First-principles data

* HgCd3S3Se in P3m1, on the lattice of HgZn3S3Se: HSE06@PBE calculated electronic band gap 1.70 eV
* Li4Cl3Br in Cmmm, -2% strain applied along the [100] axis: PBE longest center-to-vertex distance in the Cl coordination polyhedron 2.640 Å, average strain perpendicular to the loading direction 0.479 %
* ZnGaInO4 in R3m, +0.8% (0001) biaxial strain: RPBE electron band mass 0.19 mₑ; vs measured: unstrained ZnGaInO4 (amorphous): electron mass = 0.34 m_e
* Al2Ni9Ge in P4/mmm, +0.75% (100) biaxial strain: PBEsol (remark: doubtful) near-Fermi-level density of states (DOS, window half-width ≈ 0.4 eV) 0.778 states/eV per atom, spin polarisation near the Fermi level -23.12 %